First-principles data

Cu Σ17(410) grain boundary; PET-MAD (a learned potential); boundary energy 0.957 J/m²; excess volume 0.257 Å